First-principles data

## TiTaIr2Co4 in Pmm2, neutral Ir-on-Ti antisite, 32-atom cell, from the pure elements
PBEsol results
formation energy: 2.6 eV